According to HSE06, a CuV$_{9}$(010) slab [Cmmm] (d$_{slab}$ = 5.9 Å) has a DOS near E$_{F}$ (about ±0.2 eV) of 0.910 states/eV per atom.

According to HSE06, L12 Al$_{3}$Dy has a calculated band gap of 0.00 eV.

At the HSE06 level, a Ga$_{2}$Co$_{2}$Y(100) slab [P4/nmm] (d$_{slab}$ = 6.0 Å) shows a work function Φ of 4.01 eV.

At the LDA level, an AuAgCa$_{2}$As$_{2}$(11$\bar{2}$0) slab [P$\bar{6}$m2] (d$_{slab}$ = 8.8 Å) shows an E$_{vac}$ − E$_{CBM}$ of 3.67 eV.

According to r2SCAN+SOC, an AlGaPdLa(11$\bar{2}$0) slab [R3m] (d$_{slab}$ = 6.4 Å) has a surface energy γ of 1.27 J m⁻².

At the HSE06 level, an arsenic substitutional on oxygen (site 3 of 3) in AlWO$_{4}$ [C2/m] (substitution level 1/24) shows an a-axis length of 9.289 Å, a unit cell dimension b of 5.849 Å, a c-axis length of 4.667 Å, an average of the 3 shortest interatomic distances from the doping site of 2.370 Å and a change in average atomic volume of 7.130 %.

At the BEEF-vdW level, a TaBa$_{2}$Li$_{3}$N$_{4}$(001) slab [C2/c] (d$_{slab}$ = 4.8 Å) shows an E$_{vac}$ − E$_{CBM}$ of 1.84 eV.

According to PBEsol, monoclinic TaLaO$_{4}$ [P2$_{1}$/c] has a formation energy of -3.30 eV/atom.